Simulation summary

HSE run on Ru4Pt3 [I4/mmm], V_Ru (q = 0) defect (site 2 of 2), 35-atom cell, Ru-rich growth conditions (remark: doubtful: it includes the strain energy of another functional's geometry) finished: E_f = 2.66 eV
OFR2 run on Al5N2PSbAs [Cm] (remark: doubtful: it includes the strain energy of another functional's geometry) finished: formation energy = -0.58 eV atom⁻¹